Simulation summary

[hybrid DFT (HSE06)] InGaZnO4 [P2/m], Hg on Ga's site, Ga and Zn ordered in rows, charge 0, spin 1/2, about Cs symmetry, nucleus: Hg with 5 O at 2.09 to 2.21 Å, part of the defect, 2.18 Å from the atom with the most spin (remark: the isotropic part lacks core polarization): isotropic ¹⁹⁹Hg hyperfine coupling a = -1941 MHz, axial ¹⁹⁹Hg hyperfine coupling b (A∥ = a + 2b) = 135 MHz
[PBEsol on HSE06 geometries] alpha-quartz SiO2, C at an interstitial site, charge +1, spin 1/2, about C1 symmetry, nucleus: C with 1 O at 1.17 Å and 2 Si at 1.97 to 2.00 Å, part of the defect, 1.17 Å from the atom with the most spin (remark: a lower, rearranged state exists): isotropic ¹³C hyperfine coupling a = -36.2 MHz, axial ¹³C hyperfine coupling b (A∥ = a + 2b) = 26.1 MHz, net spin on the atom (in its Voronoi cell) = 0.238 electrons
[r²SCAN+rVV10] a-HfO2, one H2 molecule, in the ring of 4 Hf and 4 O forming one cell's limiting constriction, whose centre lies 1.8 Å from the nearest atom of the undistorted network, shortest contact 1.74 Å for H···O (remark: not checked against measurements; a learned potential made the glass; for the intact gas, which may also react with the glass): barrier to permeation (highest point of the easiest path through the glass, relative to the free gas) = 1.57 eV, barrier to diffusion (highest point of the easiest path through the glass, relative to the lowest site) = 1.62 eV, zero-point correction to the barrier to permeation = 0.21 eV
[r²SCAN+rVV10] clean Ru(0001) surface, full inhibitor layer of pentanenitrile (bound by BuCN → C5H8N* + ½ H2), 2.5 molecules per nm² in a 1.57 nm² surface cell: mean length of the C-Ru bonds to the surface = 2.21 Å, mean length of the N-Ru bonds to the surface = 2.10 Å, mean Bader charge of a molecule's largest adsorbed fragment = -1.06 e, change in the cell's dipole moment from the uninhibited surface (positive if its positive end points outward) = 1.21 e Å
[r²SCAN+rVV10//rev-vdW-DF2] SiF4 adsorbed on Mo(321) (remark: the same calculation in rev-vdW-DF2 missed its lab check): adsorption energy (negative if bound) = -0.43 eV, formation energy (against HF(g), SiH4(g) and H2(g)) = -5.97 eV